r²SCAN+rVV10 run on Rh(111) on AlPO4(10−12) (berlinite structure) finished: interface distance d_int = 2.04 angstrom
r²SCAN+rVV10 run on Ca(111)/rock salt-structured KCl(001) stack finished: interface distance d_int = 3.36 angstrom